DFT results

[r2SCAN] orthorhombic erbium pentaphosphate (remark: 4f moments left out): net magnetic moment μ = 0.0 μB/atom
[r2SCAN+rVV10] SrCO3·H2O in Cmcm: mass density = 2.94 g cm⁻³, cohesive energy E_c = 5.10 eV atom⁻¹
[r2SCAN] Ti2MoTe2S4 in R-3m, (0001) surface: work function φ = 5.9 eV
[a fit to the RPA's screening (on r2SCAN's bands)] magnesium telluride (MgTe) in P-3m1: range-separation parameter = 1.10 Å⁻¹
[r2SCAN] KFe12Ge6 in P-62m: V/N = 15 Å³ per atom
[r2SCAN] Ba2AlSbS2(013) surface in Pnma: surface energy = 0.6 J/m²
[r2SCAN] CaAl3 in P63/mmc: net magnetic moment μ = 0.0 μB/atom
[r2SCAN] LaMoSbO6 in P-421m: mean surface energy of the equilibrium morphology = 0.27 J/m², largest {hkl} Wulff area fraction = 67 %, Wulff shape flatness = 4.05, elongation ratio of the Wulff shape = 1, sphericity of the Wulff shape = 0.68, 5 nm particle formation energy = -2.381 eV atom⁻¹
[r2SCAN] Cu12Sb3AsS16 in Amm2, neutral copper vacancy, Cu-rich: formation enthalpy = 0.6 eV
[r2SCAN+D4] GeSi4Br2 in P-3m1: V/N = 24 Å³ per atom
[evGW0 from r2SCAN] (N2)(N2O4) in P21/c: lowest direct quasiparticle bandgap at the evGW₀ level = 7.70 eV
[r2SCAN] Hf2BSb in P63/mmc: V/N = 18 Å³ per atom
[r2SCAN] TiSn4Ge3O12 in P-1: mass density = 4.96 g cm⁻³, energy above the convex hull of competing phases = 13 meV per atom, cohesive energy E_c = 5.05 eV atom⁻¹
[r2SCAN+rVV10] CdBeS2(100) surface in Pna21: surface energy = 0.6 J/m²
[r2SCAN+rVV10] SrCa3Se4 in P63mc: mass density = 4.02 g cm⁻³, energy above the convex hull of competing phases = 31 meV per atom, cohesive energy E_c = 4.74 eV atom⁻¹
[r2SCAN] MoSi2-type FeAl2 in I4/mmm: V/N = 13 Å³ per atom
[r2SCAN] CsCa2Cu9As5 in P-6m2: mass density = 6.30 g cm⁻³, energy above the convex hull of competing phases = 9 meV per atom, cohesive energy E_c = 3.62 eV atom⁻¹, D(E_F) = 0.13 per eV per atom
[r2SCAN] LiZnTlGeP4 in I-4: mass density = 4.24 g cm⁻³, energy above the convex hull of competing phases = 87 meV per atom, cohesive energy E_c = 3.06 eV atom⁻¹
[r2SCAN, with faces that a learned potential relaxed and DFT didn't] Gd4NiSi3O13 in P63: 5 nm particle formation energy from slabs optimized with a machine learning potential rather than DFT = -3.091 eV atom⁻¹
[r2SCAN+rVV10] RhCuGa2(100) surface in Cmme: surface energy = 1.7 J/m²
[r2SCAN] Os3Ir7Al11(100) surface in Cmmm, slab: large: r2SCAN-calculated oxygen adsorption energy ΔE_O = -0.98 eV
[r2SCAN] Ba4Pt3CuAlSi3 in R3: mean E_vac for a set of vacancies = 1.98 eV
[HSE06] Ba2ZrSe2S2 in I4/mmm: calculated direct gap E_g^dir = 1.09 eV, calculated band gap including spin-orbit coupling = 0.98 eV
[r2SCAN] Sr2(SO4)2·H2O in P3121 (remark: with most of the surface rearranged): mean surface energy of the equilibrium morphology = 0.39 J/m², largest {hkl} Wulff area fraction = 78 %, Wulff shape flatness = 1, elongation ratio of the Wulff shape = 2.06, sphericity of the Wulff shape = 0.82, 5 nm particle formation energy = -2.085 eV atom⁻¹